First-principles data

Q: What does LDA give for a rutile TiO2 supercell (8 formula units) with 1 Zr substituting for Ti ((101) epi layer, fully strained to SnO2, sp. gr. P1, a, b, c directions of the ideal rutile cell) (remark: the same calculation in r2SCAN+rVV10 missed its lab check; for one orientation of the dopants; the cell is polar, so this may be a frozen ferroelectric's response; r2SCAN+rVV10 missed a lab check of how strain shifts anatase's soft mode; undoped rutile TiO2 comes out much too soft)?
A: The soft-mode frequency along the a axis is 63 1/cm, the frequency of the b-polarised soft phonon is 53 1/cm, the soft-mode frequency along the c axis is 63 1/cm, the soft-mode share of the a-axis lattice permittivity is 0.16, the soft-mode share of the b-axis lattice permittivity is 0.11 and the soft-mode fraction of the ionic dielectric constant along c is 0.11.

Q: What does PBEsol give for Ag_6 cluster on the bare buckled-dimer Ge(100) surface in its p(2×2) cell (not reacted with the substrate) (remark: the same calculation in r2SCAN+rVV10 missed its lab check; may include a change of the surface itself; an atom lies within the surface)?
A: The energy of the heaped or upright form less the flat-lying form is 0.57 eV.

Q: What does r2SCAN-D4/SMD//B3LYP-D4 give for the aqueous cleavage of the Si-N bond of Si(NH2)2-NH in the ring Si(NH2)2NH(SiH2NH)2 (a cluster model of silicon nitride) by acid hydrolysis with H3O⁺ (3 further explicit waters, etchant at 1 mol/L, associative path) (remark: this method missed its lab check; probably overstates the barrier, as another protonated group would leave first; another path, with a much lower barrier, may be taken instead; ωB97M-V's Si-N barriers are far below those from measured etch rates)?
A: The Gibbs free energy of activation ΔG‡ at 25 °C for the greatest climb from the reactants or any previously reached minimum is 54.7 kJ/mol and the log10 of the Eyring rate constant per bond (s⁻¹) at 25 °C and 1 M etchant is 3.2.

Q: What does HSE06 on r2SCAN geometries give for an O atom (bonded to 1 In and 2 Ga; 3.66 Å from the defect) at an O vacancy (charge 0; the missing O was bonded to 1 In, 2 Ga and 1 Zn; nearest metals In at 1.6 Å, Zn at 2.0 Å, Ga at 2.3 Å, Ga at 2.5 Å and Ga at 2.8 Å) in amorphous InGaZnO4 (a-InGaZnO4) (remark: such values missed their lab check; a learned potential made the glass)?
A: The NQCC C_Q for ¹⁷O is 5.08 MHz.

Q: What does r2SCAN give for the (111) coherent twin boundary in ZnSe (zinc selenide) (No. 216) (rotational twin, 3% out-of-plane tensile strain, constant-stress energetics (work against the stress included))?
A: The normal displacement across the fault (positive for expansion) is 0.008 angstrom and the electron potential-energy step across the fault, towards the cation face is 0.005 eV.

Q: What does PBE0-D3(BJ)//ωB97X-D3(BJ) give for the gas-phase ion-pair formation e⁻ + Mo(CO)3(PMe3) → Mo(CO)3⁻ + PMe3⁺ + e⁻ (remark: not checked against measurements)?
A: The thermochemical threshold at 0 K is 8.15 eV.

Task: estimate the HSE06 on r2SCAN geometries result for an In atom (bonded to 6 O at 2.08 to 2.36 Å) in a-InGaZnO (In:Ga:Zn = 3:1:2) (quenched structure 5, no defects) (remark: such values missed their lab check, which had only other elements; a learned potential made the glass).
Answer: ¹¹⁵In quadrupolar coupling constant C_Q -168 MHz

Q: What does scalar-relativistic ωB97M-V give for an isolated B⁰–Kr⁰ atom pair (ΔE = E_pair − ΣE_atom, lowest electronic state identified) (remark: not checked against measurements)?
A: The E_int at R = 1.5 Å is 5.868 eV, the E_int at R = 1.6 Å is 4.145 eV, the E_int at R = 1.8 Å is 2.201 eV, the E_int at R = 2 Å is 1.218 eV, the E_int at R = 2.2 Å is 0.669 eV and the E_int at R = 2.4 Å is 0.350 eV.

Task: estimate the r2SCAN result for a F-for-P substitution (F_{P}) in 3C-gallium phosphide (neutral, F relaxed off-center, resembling a vacancy-interstitial pair).
Answer: fluorine–gallium separation (2 closest Ga atoms neighbouring F or its initial position) 2.01 angstrom, F–Ga bond-stretching force constant k (2 closest Ga among the neighbours of F and of its original site) 2.9 eV/Å², F···Ga contact distance for the 3rd to 4th closest of the Ga atoms adjacent to F or to its site before relaxation 2.93 angstrom and stretching constant k(F–Ga) for the 3rd–4th nearest Ga among atoms neighboring F or its starting site 0.1 eV/Å²

Q: What does r2SCAN+rVV10//rev-vdW-DF2 give for the (CH3)3CN adlayer on the Si-terminated (10-11) surface of hexagonal MoSi2 (lateral cell area: 1.78 nm²) (remark: not checked against measurements)?
A: The mean formation energy per adsorbate at 3.9 per nm², referenced to CH4(g), NH3(g) and H2(g) is 2.54 eV.

Task: estimate the optB88-vdW//r2SCAN+rVV10 result for MoCl5 adsorbed on a full inhibitor layer of (dimethylamino)dimethyl(octyl)silane (bound by SiMe2(nOct)(NMe2) + H* → SiC10H23* + C2H7N; 2.7 per nm²), less one molecule per cell, on amorphous Al2O3 with 7.2 OH per nm² (1.11 nm² cell) (remark: not checked against measurements; energies may be too low, as the slab itself rearranged; it binds more strongly between the inhibitors; one patch of a glass that a learned potential made; the slab has a lower form).
Answer: molecular adsorption energy, E(surface + molecule) − E(surface) − E(molecule) -0.99 eV

Task: estimate the LDA result for vacancy-compensated Ca-doped Pca2₁ HfO2, Ca on 6.25% of cation sites and vacancies on 3.12% of O sites (one Hf30Ca2O62 quasi-random supercell as a single-domain (111) film, equibiaxial strain of -2%, Voigt axes set with 1 on the long axis and 3 on the polarization vector counted from the fluorite structure) (remark: not checked against measurements).
Answer: piezoelectric tensor element e33 -1.73 C/m2, piezoelectric tensor element e31 -0.63 C/m2, piezoelectric tensor element e32 -1.54 C/m2, piezoelectric tensor element e15 -0.06 C/m2 and piezoelectric tensor element e24 0.62 C/m2

Q: What does B3LYP-D4/C-PCM give for the fourth transition state in the aqueous cleavage of the Si-O bond of Si(OH)F2-OSiH3 (a cluster model of SiO2) by NH3 (3 further explicit waters, etchant at 1 mol/L, associative path; at this point: Si-O breaks)?
A: The silicon–oxygen separation along the bond to the leaving group is 2.692 angstrom and the absolute value of the imaginary frequency is 135 1/cm.

Q: What does HSE06 on r2SCAN geometries give for interstitial Ni in amorphous Si3N4 (q = 0, cell-to-cell mean) (remark: not checked against measurements; a learned potential made the glass; charge or spin leaves the guest in some cells; the guest binds to a flaw of the glass in some cells)?
A: The diffusion barrier for 10 Å of travel starting at the global-minimum site is 2.48 eV.

Q: What does rev-vdW-DF2 give for Rh(cyclo[CCH2CH2CHCHCH2CH2CH])(EtCp) adsorbed on Rh(211) (remark: this method missed its lab check)?
A: The formation energy (reference species: Rh(s), CH4(g), H2(g)) is 11.93 eV.

Q: What does rev-vdW-DF2//r2SCAN+rVV10 give for the reaction ZrCl4 → ZrCl3* + Cl* at a full inhibitor layer of butanethiol (bound by BuSH → C4H9S* + ½ H2; 5.6 per nm²) on clean TiN(100) (slab cell with a surface area of 1.78 nm²) (remark: not checked against measurements; other bonds change too; the inhibitors move aside, over an unknown barrier; the reference layer relaxed to a lower form)?
A: The adsorbed-product state energy with respect to the isolated reactants is 1.11 eV.

Task: estimate the ωB97M-V/SMD//B3LYP-D4 with no outer waters result for [WOF2(OH)(H2O)2]⁰(aq) (distorted octahedral geometry, doublet spin state).
Answer: W charge in Knizia's intrinsic atomic orbital scheme 1.99 e, IAO charge per coordinated F (avg.) -0.60 e, average H2O ligand charge (IAO) 0.18 e, net IAO charge on coordinated hydroxide -0.48 e, q_IAO(O_oxo) -0.67 e and maximum hydrogen IAO charge 0.454 e

Q: What does r2SCAN give for sulfur trapped by the aluminum vacancy in CuAl2 (copper dialuminide) (No. 140) (S coordination: 4 Al + 2 Cu)?
A: The S LVM energy (lowest of 3 modes, fixed host) is 26 meV, the second-lowest of the three local vibrational mode energies of S (host atoms fixed) is 28 meV and the highest vibrational mode energy ħω of S (host atoms fixed) is 32 meV.

Q: What does HISS give for one added water molecule (whole or as two hydroxyls) in amorphous In-Ga oxide (In:Ga = 1:2) (at a site beside a void where it rests at charge 0 as two hydroxyls, with O bonded to In at 2.12 Å, In at 2.17 Å, and O bonded to Ga at 1.93 Å, In at 2.19 Å) (remark: a learned potential made the glass; not checked against measurements, and a related check on crystals missed; one site in one model)?
A: The relative energy of the two-OH form (intact molecule taken as zero) is -0.38 eV.

Q: What does LAK on r2SCAN geometries give for a Ga atom (neighbours O at 1.78, 1.84 and 1.87 Å; nearest metal Zn at 2.71 Å; 1.93 Å from the defect) with the most spin in its sphere at an O vacancy holding two H (charge +1; as H2; the missing O was bonded to 2 Ga and 2 Zn; nearest metals Ga at 1.9 Å, Zn at 2.4 Å, Zn at 3.0 Å, Zn at 3.0 Å and Ga at 3.1 Å) in non-crystalline Ga-Zn oxide of metal composition Ga:Zn = 1:1 (remark: not checked against measurements; a learned potential made the glass; the isotropic part lacks core polarization; this form is never the stable one in HSE06)?
A: The ⁶⁹Ga Fermi-contact hyperfine constant is 1367 MHz, the ⁶⁹Ga hyperfine tensor eigenvalue closest to zero is 1305 MHz, the principal ⁶⁹Ga hyperfine coupling constant of intermediate magnitude is 1311 MHz and the ⁶⁹Ga hyperfine principal value (largest in magnitude) is 1485 MHz.

Q: What does r2SCAN+rVV10//rev-vdW-DF2 give for the reaction MoOCl4(g) + 4 Zn(C2H5)2(g) → Mo(s) + 4 Zn(C2H5)Cl(g) + 7/2 C2H4(g) + CO(g) + 3 H2(g) (remark: this method missed its lab check, putting depositions too far uphill)?
A: The reaction energy from total electronic energies is 2.17 eV, the Gibbs free energy of reaction at 200 °C and 1 bar partial pressure of each gas is -2.85 eV, the Gibbs free energy of reaction at 300 °C and 1 bar partial pressure of each gas is -3.73 eV and the Gibbs free energy of reaction at 400 °C and 1 bar partial pressure of each gas is -4.61 eV.

Task: estimate the r2SCAN molecular dynamics result for one impact of a neutral 48 eV Ar atom on graphite (0001) substrate (arriving at 90° to the surface plane, directed at a point 0.1 Å from the center of the broadest gap among the uppermost atoms, line of approach 1.32 and 1.36 Å from two top carbon atoms, target at 0 K, depths beneath the host's outermost atom, negative toward the vacuum) (remark: one trajectory, not a mean).
Answer: ΔE_pot(t = 0.9 fs) -0.02 eV, ΔE_pot(t = 5.1 fs) 0.46 eV, ΔE_pot(t = 9.5 fs) 3.84 eV, ΔE_pot(t = 14.2 fs) 15.85 eV, ΔE_pot(t = 16.4 fs) 22.14 eV and ΔE_pot(t = 22.6 fs) 28.23 eV

Task: estimate the PBE0-D3(BJ) result for gaseous Al(CH2SiMe3)Cl2.
Answer: molecular dipole moment 2.69 D, highest occupied molecular orbital eigenvalue, ε_HOMO -8.12 eV, calculated HOMO-LUMO separation 7.28 eV, ZPE correction to the electronic energy 369.5 kJ/mol, standard molar entropy at 298 K 485 J/(mol K) and harmonic wavenumber of the strongest infrared band 952 1/cm

Q: What does LAK on r2SCAN geometries give for an O atom (bonded to 1 In, 1 Ga and 1 Zn; 2.77 Å from the defect) at an O vacancy holding one H (charge +1; as H on metal; the missing O was bonded to 1 In and 2 Ga; nearest metals In at 1.9 Å, Ga at 2.4 Å, Ga at 2.7 Å, Zn at 3.2 Å and Zn at 3.3 Å) in a-InGaZnO (In:Ga:Zn = 2:1:1) (remark: such values missed their lab check; a learned potential made the glass)?
A: The NQCC C_Q for ¹⁷O is 4.66 MHz.

Q: What does r2SCAN+rVV10//rev-vdW-DF2 give for the reaction SiIN(C(CH3)(NCH3))(CH3)* → SiN(C(CH3)(NCH3))(CH3)* + I* on Co/Si-terminated CoSi(100) (remark: not checked against measurements; an adsorbate has partly split; close to its periodic image, so may depend on the cell's size; the slab's lower magnetic state isn't used)?
A: The reaction energy for separately adsorbed reactants and products is 0.22 eV.

Q: What does CCSD(T)//ωB97X-D3(BJ) give for gas-phase negative ion formation via e⁻ + Ti(O)H2 → Ti(O)H⁻ + H (remark: not checked against measurements; some of this molecule's thresholds have a large triples correction)?
A: The thermochemical threshold at 0 K is 1.66 eV.

Q: What does B2GP-PLYP-D3(BJ)//ωB97X-D3(BJ) give for gaseous SrF (name: strontium monofluoride) (remark: not checked against measurements)?
A: The vertical ionization energy is 5.50 eV, the ionization energy (adiabatic) is 5.42 eV, the EA (vertical) is 0.88 eV, the EA_adiab is 0.88 eV and the vertical detachment energy of the anion is 0.93 eV.

Task: estimate the rev-vdW-DF2 result for the reaction 1/2 [RuF5]2(g) + 5/2 HCHO(g) → Ru(s) + 5/2 CO(g) + 5 HF(g) (remark: this method missed its lab check, putting depositions too far uphill).
Answer: reaction energy from total electronic energies -2.44 eV, Gibbs free energy of reaction at 200 °C and 1 bar partial pressure of each gas -5.58 eV, Gibbs free energy of reaction at 300 °C and 1 bar partial pressure of each gas -6.21 eV and Gibbs free energy of reaction at 400 °C and 1 bar partial pressure of each gas -6.83 eV

Q: What does DD-r2SCAN give for a Fe-for-Ti substitution (Fe_{Ti}) in anatase titanium dioxide (No. 141) (most favourable atomic arrangement for each defect charge) (remark: not checked against measurements)?
A: The ε(−/2−) − Ev is 3.98 eV, the pressure coefficient of the (-1/-2) charge transition level with respect to the valence band edge is 18 meV/GPa and the d[EC − ε(-1/-2)]/dP is -20 meV/GPa.

Task: estimate the r2SCAN result for a B–vacancy defect pair (B_{Ga}–V_{Ga}) in wurtzite gallium nitride (No. 186) (charge -3, C1 symmetry, further mode above the host's phonon bands: the 2nd highest of 2, largest on an N with 3 Ga as neighbours) (remark: the defect has a further local mode, which wasn't calculated; further local modes may be missing).
Answer: harmonic vibrational frequency 792 1/cm

Q: What does RPBE give for fluorine atom bound to the bare copper(100) surface (0.99/nm² coverage)?
A: The shortest F-Cu bond length between adsorbate and surface is 2.00 angstrom.

Task: estimate the HSE06 result for Mg-Hf co-doped wurtzite Al0.75Sc0.25N with 8.33% Mg and 8.33% Hf on the cation sites (stress-free, Al28Sc12Hf4Mg4N48 SQS supercell, one configuration).
Answer: ε⊥^S (static, E ⊥ c) 9.30 and static k value along c at fixed strain 13.58